| Crystal | Symmetry | System | Functional | Remark | Result | measured |
|---|---|---|---|---|---|---|
| FeRhCu2 | P4/mmm | - | WC | - | magnetic moment 1.0 μB/atom | - |
| LuNb2Al4 | I4/mmm | - | PBEsol+DMFT | - | largest lasting moment of a d shell in the paramagnet 0.108 μB; largest instantaneous moment of a d shell 1.754 μB; mass enhancement of the quasiparticles 1.074 | - |
| Pb2Zn2S3Te | Amm2 | - | r2SCAN | - | theoretical smallest direct gap 1.343 eV | - |
| BaCrO4 | I41/a | at 2.5 GPa | HSE06 | - | lattice constant a 5.279 Å; lattice constant c 13.06 Å; density 4.623 g/cm³; mean distance to the nearest neighbour 1.814 Å; shortest distance from Ba to its first shell of neighbours 2.742 Å; longest distance from Ba to its first shell of neighbours 2.768 Å | BaCrO4 (orthorhombic, barite type, Pnma) at ambient pressure: density 4.498 g/cm³ |
| BaSnCl4 | P4/mmm | - | GAM | without LO-TO splitting | highest zone-center phonon 193 cm-1 | - |
| Nb2W2S7Se | P3m1 | - | LDA | - | density of states within about 0.4 eV of the Fermi level 0.379 states/eV per atom | - |
| La2YMn4Sn4 | Immm | - | HSE06 | not the ground state | density of states within about 0.4 eV of the Fermi level 0.509 states/eV per atom; spin polarisation near the Fermi level -57.99 %; largest spin moment on one atom 4.419 μB | - |
| ZrRhPdPt | Pmmm | - | LDA | - | formation energy -0.9 eV/atom | - |
| PtCo2CuAl4 | R-3m | - | HSE06 | - | theoretical band gap 0.0 eV | - |
| CoSeCl | C2/m | - | rVV10 | - | formation energy -0.6 eV/atom | - |
| PbB2SnO6 | R-3 | - | PBEsol | - | theoretical band gap 3.2 eV | - |
| NbMnGa | I4mm | on the lattice of VMnGa | PBEsol | - | density of states within about 0.2 eV of the Fermi level 0.972 states/eV per atom; mean Fermi velocity 2.169 10⁵ m/s | - |